DFT results

a-InGaZnO₄ obtained at a quenching rate of 270 K ps⁻¹, In atom (bonded to 5 O; 3.70 Å from the defect) at an O vacancy (charge 0; the missing O was bonded to 2 In and 2 Zn; nearest metals Zn at 1.5 Å, Zn at 1.9 Å, In at 1.9 Å, In at 2.4 Å and Ga at 3.5 Å) | r2SCAN meta-GGA (remark: not checked against measurements; a learned potential made the glass; with the core hole its sign may differ) | initial-state indium 1s core-electron binding energy minus its mean value in the film without defects: 0.01 eV | initial-state chemical shift of the In 1s XPS binding energy from the same atom's defect-free value: -0.01 eV